Compound & Space group & Case & Method & Remark & Result \\
\hline
V$_6$Ga$_2$C & I4/mmm & under biaxial strain of +1.5% in the (100) plane, other dimensions fixed & r²SCAN & - & DOS within ~0.2 eV of E$_F$ 0.774 states/eV per atom; strain energy 5.901 meV per atom; mean in-plane normal stress in the tension-positive convention 5.228 GPa \\
Hf$_2$VS$_2$Se$_4$ & P-3m1 & -0.8% strain applied along the [0001] axis & rVV10 & - & DOS within ~0.2 eV of E$_F$ 0.267 states/eV per atom; spin polarization P close to the Fermi level 76.52 %; maximum site-projected spin moment 1.269 μ_B; strain energy 0.205 meV per atom; uniaxial stress (+ tensile, − compressive) -0.325 GPa \\
Co$_3$CuAl$_4$ & P2/m & +2.4% strain applied along the [001] axis & LAK & - & DOS within ~0.2 eV of E$_F$ 0.483 states/eV per atom \\
Co$_5$Ir & P4/mmm & -0.5% isotropic strain within the (001) plane & PBEsol+SOC & - & DOS within ~0.2 eV of E$_F$ 1.303 states/eV per atom; maximum site-projected spin moment 1.653 μ_B; maximum on-site orbital magnetic moment (absolute value) 0.066 μ_B \\
TaNiGa & Cmcm & under biaxial strain of -3% in the (010) plane, other dimensions fixed & GGA-PBEsol & - & DOS within ~0.2 eV of E$_F$ 0.428 states/eV per atom; strain energy 36.08 meV per atom; mean in-plane normal stress in the tension-positive convention -14.45 GPa \\
Mn2ClI5 & Amm2 & - & DFT-LDA & - & DOS within ~0.2 eV of E$_F$ 0.722 states/eV per atom; spin polarization P close to the Fermi level 89.77 %; maximum site-projected spin moment 3.881 μ_B \\
Cr$_3$Ni & Pm-3n & - & GGA-PBEsol & - & DOS within ~0.2 eV of E$_F$ 1.443 states/eV per atom \\
Hf$_2$NbS$_3$Te$_3$ & P3m1 & -1% isotropic strain within the (0001) plane & rev-vdW-DF2 & - & DOS within ~0.2 eV of E$_F$ 0.527 states/eV per atom; strain energy 2.039 meV per atom; mean in-plane normal stress in the tension-positive convention -1.232 GPa \\
Zr$_4$PSe$_5$ & C2/m & under biaxial strain of +2.4% in the (001) plane, other dimensions fixed & HSE & doubtful & DOS within ~0.2 eV of E$_F$ 0.258 states/eV per atom \\
SrSc$_2$FeO$_6$ & R-3 & - & r²SCAN & doubtful & DOS within ~0.2 eV of E$_F$ 0.511 states/eV per atom; spin polarization P close to the Fermi level 100 % \\
TiTe3 & P21/m & +3% uniaxial strain along [100] & r²SCAN+rVV10 & - & DOS within ~0.2 eV of E$_F$ 0.329 states/eV per atom \\
MgTiCu$_4$ & F-43m & - & GGA-PBEsol & - & DOS within ~0.2 eV of E$_F$ 0.575 states/eV per atom \\
Pd$_8$AgAu & P2/m & - & GGA-PBEsol & - & DOS within ~0.2 eV of E$_F$ 1.724 states/eV per atom \\
Sn3Te4 & R-3m & +0.75% biaxial strain in the (0001) plane & DFT-LDA & - & DOS within ~0.2 eV of E$_F$ 0.306 states/eV per atom; strain energy 0.853 meV per atom; mean in-plane normal stress in the tension-positive convention 0.540 GPa \\
LiYbCd & P-6m2 & -3% uniaxial strain along [11-20] & GGA-PBEsol & - & DOS within ~0.2 eV of E$_F$ 0.714 states/eV per atom; strain energy 2.973 meV per atom; uniaxial stress (+ tensile, − compressive) -1.115 GPa \\
Ba$_4$N$_4$ClF & C2 & - & HSE & - & DOS within ~0.2 eV of E$_F$ 0.148 states/eV per atom \\